Crystal & Functional & Remark & Result \\
\hline
Na(110)/ZnSe(110) & r2SCAN+rVV10 with HSE06 band edges & this method failed a lab check: a barrier's change between two metals on one substrate & electron injection barrier 0.31 eV; hole injection barrier 2.04 eV \\
YGe/GaN(0001) stack & r2SCAN with HSE06 band edges & this method failed its lab check & electron injection barrier 0.99 eV; hole injection barrier 2.16 eV \\
V on AlP(001) & r2SCAN with HSE06 band edges & this method failed a lab check: a barrier's change between two contacts on one III–V crystal; this method failed a lab check: a barrier's change between two nitrides or other such compounds on Si or Ge & electron injection barrier 0.72 eV; hole injection barrier 1.53 eV \\
MoSeS/HfSeS heterobilayer & r2SCAN+rVV10 with HSE06 band edges & this method failed a lab check: barrier for holes & Ev(bottom layer) - Ev(top layer) 0.161 eV \\